Simulation summary

Formula	Symmetry	Case	Functional	Result
MgZn4Se3Te2	Cm	As substituting for Se (next to 4 Zn), 11.1% As	DFT (r2SCAN)	computed maximum bandgap in the neighbourhood of the Fermi energy 1.767 eV; computed ε(lowest unoccupied) − ε(highest occupied) 0.000 eV
tantalum niobium carbide (TaNb2C3)	I4/mmm, #139	-	DFT-PBE	near-Fermi-level density of states (DOS, window half-width ≈ 0.2 eV) 0.295 states/eV per atom